Crystal & Symmetry & Method & Result \\
\hline
SrFeTeO$_6$ & P-31c & r2SCAN+U & electron effective mass m$_n$* (density of states) 1.1 mₑ; N$_C$ (300 K) 2.7e+19 per cm³; energy distance to the next-lowest conduction band with the same spin orientation 0.00 eV; E$_{CBM}$(opposite spin) − E$_{CBM}$ 1.33 eV; hole mass 3.8 mₑ; hole DOS mass m$_{dh}$ 2.4 mₑ \\
Yb2HfH8 & Imm2 & DFT-r2SCAN & electron effective mass m$_n$* (density of states) 2.3 mₑ; N$_C$ (300 K) 8.6e+19 per cm³; energy separation to the next conduction band 1.98 eV; hole mass 5.5 mₑ; hole DOS mass m$_{dh}$ 4.1 mₑ; VB effective density of states at 300 K 2.1e+20 per cm³ \\
TmNiBi & F-43m & DFT-r2SCAN & electron effective mass m$_n$* (density of states) 2.8 mₑ; N$_C$ (300 K) 1.2e+20 per cm³; energy separation to the next conduction band 1.59 eV; hole mass 0.25 mₑ; hole DOS mass m$_{dh}$ 0.78 mₑ; VB effective density of states at 300 K 1.7e+19 per cm³ \\
Sr$_6$Co$_5$O$_{15}$ & C2 & r2SCAN+U & electron effective mass m$_n$* (density of states) 9.3 mₑ; N$_C$ (300 K) 7.1e+20 per cm³; energy distance to the next-lowest conduction band with the same spin orientation 0.02 eV; E$_{CBM}$(opposite spin) − E$_{CBM}$ 0.38 eV; hole mass 28 mₑ; hole DOS mass m$_{dh}$ 15 mₑ \\
FeP4O11 & P-1 & r2SCAN+U & electron effective mass m$_n$* (density of states) 0.52 mₑ; N$_C$ (300 K) 9.5e+18 per cm³; energy distance to the next-lowest conduction band with the same spin orientation 0.15 eV; E$_{CBM}$(opposite spin) − E$_{CBM}$ 0.01 eV; hole DOS mass m$_{dh}$ 20 mₑ; VB effective density of states at 300 K 2.2e+21 per cm³ \\
Li$_6$NiH$_8$ & Fm-3m & DFT-r2SCAN & electron effective mass m$_n$* (density of states) 0.60 mₑ; N$_C$ (300 K) 1.2e+19 per cm³; energy distance to the next-lowest conduction band with the same spin orientation 0.79 eV; hole mass 0.54 mₑ; hole DOS mass m$_{dh}$ 1.5 mₑ; VB effective density of states at 300 K 4.8e+19 per cm³ \\
KPbTiCl6 & Cc & r2SCAN+U+rVV10 & electron effective mass m$_n$* (density of states) 11 mₑ; N$_C$ (300 K) 8.8e+20 per cm³; energy distance to the next-lowest conduction band with the same spin orientation 0.00 eV; E$_{CBM}$(opposite spin) − E$_{CBM}$ 0.53 eV; hole mass 12 mₑ; hole DOS mass m$_{dh}$ 10 mₑ \\
K3Nd3P4S16 & C2/c & r2SCAN+rVV10 & electron effective mass m$_n$* (density of states) 4.5 mₑ; N$_C$ (300 K) 2.4e+20 per cm³; energy separation to the next conduction band 0.00 eV; hole mass 8.7 mₑ; hole DOS mass m$_{dh}$ 8.1 mₑ; VB effective density of states at 300 K 5.8e+20 per cm³ \\